1. Lu2RuO6 (lutetium ruthenium oxide) (space group P-1): HSE06 calculated least direct gap 2.14 eV, density 8.18 g/cm³
2. Fe2VO5 (iron vanadium oxide) (space group C2/c): r²SCANh calculated least direct gap 0.56 eV, density 4.16 g/cm³, energy above competing phases 73 meV/atom
3. Mg3HfO5 (space group Pmn21): r²SCAN calculated least direct gap 3.71 eV
4. aragonite CaCO3 (space group Pnma): r²SCAN calculated least direct gap 4.90 eV
5. GaAl2MoTe6 (gallium aluminum molybdenum telluride) (space group P1): r²SCAN+rVV10 calculated least direct gap 0.28 eV
6. CoMoF7 (space group Imma): HSE06+D3 calculated least direct gap 2.42 eV, density 3.49 g/cm³
7. Cd6TeSe5 (space group Pmm2): HSE06 calculated least direct gap 1.22 eV, calculated band gap with spin-orbit coupling 1.11 eV
8. AgCuSF6 (space group P2_1): r²SCAN+rVV10 calculated least direct gap 0.47 eV
9. Ca2PtGeP4 (space group P1): r²SCAN calculated least direct gap 0.58 eV
10. zirconium tetrabromide (space group P2/c): HSE06 calculated least direct gap 3.83 eV
11. Ca2GaZr2N5 (calcium gallium zirconium nitride) (space group P3m1): HSE06 calculated least direct gap 2.43 eV, calculated band gap with spin-orbit coupling 1.73 eV
12. Zn2SeS (space group Pna2_1): HSE06 calculated least direct gap 2.98 eV